{"formula": "ZrB2", "sg": "P6/mmm", "case": "Sn migration by the vacancy mechanism, on Zr's site, paired with a vacancy of Zr", "xc": "optB86b-vdW on r2SCAN geometries", "remark": "the same calculation in r2SCAN missed its lab check; may not be converged with the cell's size", "activation energy of diffusion at a fixed vacancy concentration [eV]": 4.58}
{"formula": "solid Fe(C7H7O2)(C5H5) (C7H7O2 has SMILES COC([O-])=C1C=CC=C1)", "case": "molecular crystal in the P21/c structure, primitive cell of 8 formula units", "xc": "rev-vdW-DF2", "density [g/cm³]": 1.609, "lattice constant along the unique axis [Å]": 5.888}
{"formula": "oxidation of SiH(GeH3)(OH)-H (a cluster analogue of SiGe) at its Si-H bond by ethaneperoxoic acid in aqueous media", "case": "explicit solvation by 3 extra waters, 1 molar etchant, oxidation in more than one elementary step", "xc": "PBE0-D3(BJ)/SMD//B3LYP-D4", "remark": "this method missed its lab check; the change with temperature is unreliable", "log10 of the Eyring rate per bond in s⁻¹ (80 °C, 1 mol/L of etchant)": -1.8}
{"formula": "reaction MoH2Cp2* → MoHCp2* + H* on Mo(110) precovered with 1.7 (Cp) per nm²", "case": "surface cell area 1.75 nm²", "xc": "harmonic transition-state theory on RPBE//rev-vdW-DF2", "remark": "an adsorbate's ring lies on the surface, and has nearly left its metal; may be too fast, as any rise to the separated fragments isn't counted", "log10 of the forward rate constant in s⁻¹ (200 °C)": 10.3, "log10 of the forward rate constant in s⁻¹ (300 °C)": 10.8, "log10 of the forward rate constant in s⁻¹ (400 °C)": 11.1}
{"formula": "osmium (Os)", "sg": "P63/mmc", "case": "freestanding 0.65-nm-thick (0001)-oriented thin film, thickness: 3 atomic layers, top-side adsorbate: ordered N at 7.7 atoms/nm², temperature: 300 K, transport direction: [11-20]", "xc": "PBEsol + non-self-consistent spin-orbit coupling on rescaled r2SCAN geometries", "remark": "not checked against measurements", "ballistic conductance per width [G₀/nm]": 8.99, "ballistic conductance per cross-sectional area [×10¹⁵ S/m²]": 1.08, "ratio to the bulk's ballistic conductance per area": 0.956, "ratio to the bulk's conductivity (at the same constant relaxation time)": 0.534, "ratio to the clean film's ballistic conductance (along the same crystal direction)": 0.741}
{"formula": "amorphous In2O3", "case": "In atom (bonded to 6 O; 3.95 Å from the defect) at interstitial H (charge -1; as a hydroxyl; nearest metals In at 2.6 Å, In at 2.7 Å, In at 2.7 Å, In at 2.8 Å and In at 2.9 Å)", "xc": "r2SCAN", "remark": "not checked against measurements; a learned potential made the glass; it may ionize in a larger cell; metals trap two of the electrons, and in HSE06 such forms are almost never as stable as charge +1; includes a lasting rearrangement of the glass; without the cell's charged background, about 0.2 eV higher per unit of positive charge; with the core hole its sign may differ", "initial-state In 1s binding-energy shift (relative to its element's mean in the defect-free film) [eV]": -0.70, "initial-state In 1s binding-energy shift (relative to the same atom without the defect) [eV]": -0.14}
{"formula": "the gas-phase reaction [InMe2(OAc)]2 → 2 InMe2(OAc)", "xc": "a collision-limit estimate on ωB97M(2)//PBE0-D3(BJ)", "remark": "not checked against measurements", "log10 of an upper bound on the high-pressure rate constant in s⁻¹ (200 °C)": 10.1, "log10 of an upper bound on the high-pressure rate constant in s⁻¹ (300 °C)": 11.8, "log10 of an upper bound on the high-pressure rate constant in s⁻¹ (400 °C)": 13.0}
{"formula": "bare monoclinic-phase ZrO2 (-111) substrate", "case": "surface Zr atom (bonded to 7 O, and to S of the adsorbate; 1.5 Å below the adsorbate-free surface's top heavy atom) beside reacted MeSH (split into CH3S (on Zr) and H (on O)), adsorbed at a surface density of 0.75 × 10¹⁴ per cm²", "xc": "r2SCAN on r2SCAN+rVV10 geometries", "remark": "other products may be lower", "Bader charge of Zr (ground state) [e]": 2.64, "Bader charge of Zr (with the core hole, counting its charge) [e]": 2.65}
{"formula": "w-aluminium nitride", "case": "substitutional molybdenum on the aluminum site, charge -1, spin 2, about C1 symmetry, nucleus: N with 3 Al at 1.82 to 1.84 Å and 1 Mo at 2.18 Å, 2.18 Å from the atom with the most spin", "xc": "HSE06", "remark": "the sign means little, as η is near 1", "quadrupole coupling eQVzz/h of ¹⁴N [MHz]": 0.32, "field-gradient asymmetry η": 0.94}
{"formula": "β-Si3N4(0001) with 6.0 NH2 and 6.0 NH per nm²", "case": "band of the rock of NH2 bonded to Si (mixed with the motion of the slab's own bonds; 7 modes per cell) at the reacting site before the step N-H* + HfI4 → N-HfI3* + HI, 1.5 nm² cell", "xc": "rev-vdW-DF2", "remark": "such values missed their lab check in r2SCAN+rVV10", "harmonic wavenumber (intensity-weighted mean) [cm-1]": 864}
{"formula": "dissociation of adsorbed CH3O into adsorbed HCHO and H on the Si/Ti-terminated Ti5Si3(0001) surface", "xc": "optB88-vdW//rev-vdW-DF2", "remark": "the same calculation in rev-vdW-DF2 missed its lab check; the program warned about an electronic state", "activation barrier from the adsorbed reactant [eV]": 0.98}
{"formula": "α-aluminum(III) oxide", "case": "calcium–vacancy defect pair (Ca_Al–V_O), charge +2, spin 1/2, about C1 symmetry, nucleus: Al with 6 O at 1.83 to 1.97 Å, 1.89 Å from the atom with the most spin", "xc": "HSE06", "remark": "the isotropic part lacks core polarization", "isotropic ²⁷Al hyperfine coupling a [MHz]": -22.5, "axial ²⁷Al hyperfine coupling b (A∥ = a + 2b) [MHz]": 1.06}
{"formula": "N2O on the 2×1 Ge(100) surface, each dimer half OH- and half H-terminated, with the OH ends all on one side of the row", "case": "0.78 intact molecules per nm²", "xc": "RPBE-D3//r2SCAN+rVV10", "remark": "not checked against measurements; at best metastable, as a reacted form is lower in r2SCAN+rVV10", "adsorption energy (negative if bound) [eV]": -0.22}
{"formula": "rutile SnO2", "sg": "P42/mnm", "case": "F on O's site next to Ga on Sn's site, charge +1, spin 1/2, about Cs symmetry, nucleus: Ga with 5 O at 1.89 to 2.18 Å, part of the defect, 2.18 Å from the atom with the most spin", "xc": "DD-PBE0 on HSE06 geometries", "quadrupole coupling eQVzz/h of ⁶⁹Ga [MHz]": 33.5, "net spin on the atom (in its Voronoi cell) [electrons]": -0.007}
{"formula": "O_i in the interfacial region of SiO2 on Si(111)", "case": "9.0 Å into the Si from interface 2, bonded to 2 Si at charge 0", "xc": "HSE06", "remark": "one site in one model; shallow levels aren't counted", "stable charge across the gap of Si [e]": 0.00}
{"formula": "O vacancy complexed with NH near the a-Al2O3/β-Ga2O3(-201) heterointerface", "case": "1.1 Å into the a-Al2O3 from interface 1", "xc": "HSE06", "remark": "one site in one model; the passivant doesn't stay bonded at the defect; includes a wider rearrangement of the stack; this method missed its lab check", "transition level above valence band of β-Ga2O3 (+3/0) [eV]": 1.57}